{"formula": "baddeleyite-type hafnium oxide", "case": "hafnium-site technetium, charge +1, spin 1, about C1 symmetry, nucleus: Tc with 7 O at 1.93 to 2.15 Å, part of the defect and with the most spin", "xc": "PBEsol on HSE06 geometries", "remark": "transition-metal guests' couplings missed their lab check; the orbital term is left out, and may be large", "isotropic ⁹⁹Tc hyperfine coupling a [MHz]": -222, "axial ⁹⁹Tc hyperfine coupling b (A∥ = a + 2b) [MHz]": 37.0}